DFT results

1. α-quartz SiO2 in P3221, As on Si's site next to F on O's site, charge -1, spin 1/2, about C1 symmetry, nucleus: O with 1 Si at 1.58 Å and 1 As at 2.04 Å, 2.04 Å from the atom with the most spin: DD-PBE0 on HSE06 geometries (remark: this charge is never the stable one) ¹⁷O isotropic hyperfine coupling constant -35.6 MHz, b(¹⁷O) in A∥ = a + 2b -10.5 MHz, net unpaired spin inside the atomic Voronoi polyhedron 0.068 electrons
2. monoclinic hafnium dioxide, Ni substituting for Hf (Ni_Hf), charge -2, spin 1, about C1 symmetry, nucleus: O with 1 Ni at 1.97 Å and 2 Hf at 1.97 to 2.06 Å, 1.97 Å from the atom with the most spin: DD-PBE0 on HSE06 geometries ¹⁷O isotropic hyperfine coupling constant -24.5 MHz, b(¹⁷O) in A∥ = a + 2b -5.16 MHz, ¹⁷O C_Q -1.11 MHz, net unpaired spin inside the atomic Voronoi polyhedron 0.050 electrons